We ran PBEsol on substitutional titanium in hcp cobalt and found that its local magnetic moment on the solute atom is -0.5 μ_B and its difference in total spin moment between the defective and perfect supercells, M(defect) − M(perfect) is -4.7 μ_B.

When substitutional ruthenium in nickel is calculated with PBEsol, the local magnetic moment on the solute atom is 0.8 μ_B and the difference in total spin moment between the defective and perfect supercells, M(defect) − M(perfect) is 0.5 μ_B.

We ran PBEsol on a ruthenium-vacancy complex in silver (in the lowest form on its migration path) and found that its local magnetic moment on the solute atom is 0.0 μ_B and its difference in total spin moment between the defective and perfect supercells, M(defect) − M(perfect) is 0.0 μ_B.

We ran PBEsol on substitutional cobalt in α-iron and found that its local magnetic moment on the solute atom is 1.7 μ_B and its difference in total spin moment between the defective and perfect supercells, M(defect) − M(perfect) is 0.8 μ_B.

We ran r2SCAN on Ru on Au's site in Au [Fm-3m] and found that its local magnetic moment on the solute atom is 1.8 μ_B and its difference in total spin moment between the defective and perfect supercells, M(defect) − M(perfect) is 1.8 μ_B.